| Compound | Case | Theory | Remark | Principal hyperfine value of Be-9, smallest in magnitude [MHz] | Middle in absolute value of the three ⁹Be principal hyperfine couplings [MHz] | ⁹Be hyperfine eigenvalue with the largest magnitude [MHz] |
|---|---|---|---|---|---|---|
| Si | beryllium at a substitutional site (BeSi), charge -1, spin 1/2, about Cs symmetry, nucleus: Be with 4 Si at 2.20 to 2.33 Å, part of the defect, 2.33 Å from the atom with the most spin | HSE06 hybrid DFT | probably depends on the cell's size | 0.33 | 0.40 | -5.10 |